When the hafnium tin sulfide HfSnS₄ (No. 156) (sheared by +1.5% between the [11̄00] and [112̄0] axes) is calculated with r2SCAN+D3(BJ) (remark: doubtful), the hole mass (harmonic mean over directions) is 0.933 m_e.

We ran HSE on Hf₄Se₃S₅ (No. 8) (ordered Cm structure with 50% unlike-atom pairs) (remark: doubtful: it includes the strain energy of another functional's geometry) and found that its energy relative to the Cm order with 58% unlike pairs is -1.530 meV/atom.

When GaInPAs (No. 156) (sheared by +5.4% between the [11̄00] and [112̄0] axes) is calculated with DFT-LDA, the energy relative to the unstrained cell is 7.530 meV/atom and the shear stress is 1.928 GPa.

When Pb2GeSn (R3m) is calculated with PET-MAD-S 1.6 (machine-learned potential), the shear modulus (Hill average) is 15.71 GPa, the Young's modulus (Hill average) is 41.75 GPa, the elastic constant C11 is 63.97 GPa, the elastic constant C12 is 29.99 GPa, the elastic constant C13 is 26.76 GPa and the elastic constant C33 is 70.31 GPa.